{"compound": "AlN/GaN gated with TiC (strain = −2%, barrier thickness = 11 ML, In in channel layer no. 3)", "method": "LDA", "remark": "planes in order from the GaN", "sheet density [10¹²/cm²]": 12.3, "barrier height (mean) [eV]": 2.49, "minimum nitride-plane buckling [angstrom]": 0.58, "electron gas depth [angstrom]": 5.64, "subband splitting ΔE [eV]": 1.15}
{"compound": "TiN/AlN/GaN stack at −1.5% strain with a 10-ML-thick barrier and In in monolayer 2 of the channel", "method": "PBE", "remark": "planes in order from the GaN", "sheet density [10¹²/cm²]": 23.2, "barrier height (mean) [eV]": 1.87, "minimum nitride-plane buckling [angstrom]": 0.60, "electron gas depth [angstrom]": 3.78, "subband splitting ΔE [eV]": 0.971}
{"compound": "Hf on nitride planes Al·Al·Al·Al·Al·Al·Al·Al·Al·Al on GaN at −1% strain, In in channel plane 2", "method": "PBE", "remark": "planes in order from the GaN", "sheet density [10¹²/cm²]": 31.5, "barrier height (mean) [eV]": 1.57, "minimum nitride-plane buckling [angstrom]": 0.59, "electron gas depth [angstrom]": 3.73, "subband splitting ΔE [eV]": 0.949}
{"compound": "Sc/AlN/GaN heterostructure with a 13-monolayer barrier and In in plane 4 of the channel under +0% strain", "method": "LDA", "remark": "planes in order from the GaN", "sheet density [10¹²/cm²]": 53.3, "barrier height (mean) [eV]": 1.13, "minimum nitride-plane buckling [angstrom]": 0.53, "electron gas depth [angstrom]": 7.07, "subband splitting ΔE [eV]": 0.955}
{"compound": "TaC-gated AlN/GaN under +0% strain with a 12 ML barrier and In incorporated in channel monolayer 2", "method": "PBE", "remark": "planes in order from the GaN", "sheet density [10¹²/cm²]": 20.0, "barrier height (mean) [eV]": 2.00, "minimum nitride-plane buckling [angstrom]": 0.58, "electron gas depth [angstrom]": 3.83, "subband splitting ΔE [eV]": 0.822}
{"compound": "HfN on nitride planes Al·Ga·Al·Ga·Al·Ga on GaN at +0% strain, In in channel plane 5", "method": "PBE", "remark": "planes in order from the GaN", "sheet density [10¹²/cm²]": 16.8, "barrier height (mean) [eV]": 0.754, "minimum nitride-plane buckling [angstrom]": 0.58, "electron gas depth [angstrom]": 9.83, "subband splitting ΔE [eV]": 0.733}
{"compound": "NbN-gated GaN with a 14-monolayer nitride barrier (layer sequence 9×Al, 1×In, 4×Al) and In in channel monolayer 3 at strain ε = −1.5%", "method": "LDA", "remark": "planes in order from the GaN", "sheet density [10¹²/cm²]": 19.3, "minimum nitride-plane buckling [angstrom]": 0.56, "electron gas depth [angstrom]": 5.56, "subband splitting ΔE [eV]": 1.10}
{"compound": "MoN on nitride planes Al·Al·Al·Al·Al·Al·Al·Ga·Ga·Ga on GaN at −2.4% strain, In in channel plane 4", "method": "PBEsol", "remark": "planes in order from the GaN", "sheet density [10¹²/cm²]": 20.0, "barrier height (mean) [eV]": 1.57, "minimum nitride-plane buckling [angstrom]": 0.60, "electron gas depth [angstrom]": 7.92, "subband splitting ΔE [eV]": 1.17}